optB88-vdW run on TiWS2Te2 (space group P-6m2, no. 187), +1% uniaxial deformation along [11-20] finished: calculated band gap = 0.00 eV
r2SCAN0 run on InGa5Sb6 (space group R3, no. 146), ε_biax = -2% in the (0001) plane finished: calculated band gap = 1.50 eV
rVV10 run on AlGeTe3 (space group P-31m, no. 162) finished: calculated band gap = 0.65 eV
DFT (LDA) run on Cs2PoBrCl5 (space group I4mm, no. 107), +3% equibiaxial strain in (100), other strain components zero finished: calculated band gap = 2.71 eV
HSE06+D3(BJ) run on BiTeS2 (space group C2, no. 5) finished: calculated band gap = 1.08 eV
DFT (LDA) run on BaSr2InO (space group P4/mmm, no. 123) finished: calculated band gap = 0.00 eV
HISS run on Ru2Al (space group P-3m1), on the lattice of Cu2Al finished: calculated band gap = 0.00 eV
DFT-HSE06 run on Ag4PbSiS6 (space group Cm) finished: calculated band gap = 0.90 eV
DFT-r2SCAN run on KNa2VO4 (space group I-42m, no. 121), pressure: 7.5 GPa finished: calculated band gap = 4.35 eV
DFT-HSE06 run on FrCdCl3 (space group P63/mmc) finished: calculated band gap = 5.03 eV
r2SCAN+D3(BJ) run on Sr3Bi2Se6 (space group R-3m), -1.5% uniaxial strain along [1-100], other dimensions held finished: calculated band gap = 1.00 eV
DFT-HSE06 run on CoPtNiAl3 (space group P4mm, no. 99) finished: calculated band gap = 0.00 eV
HISS run on ScTiSnN (space group P-6m2) finished: calculated band gap = 0.00 eV
DFT-HSE06 run on Ba2HfS4 (space group I4/mmm, no. 139), -2.25% equibiaxial strain in (001), other strain components zero finished: calculated band gap = 1.39 eV
MS-PBEl run on beta1-Cu3Al, +1.5% [111] uniaxial strain, lateral dimensions fixed finished: calculated band gap = 0.00 eV
DFT (LDA) run on Ca2LaAlN (space group P4/mmm, no. 123) finished: calculated band gap = 0.00 eV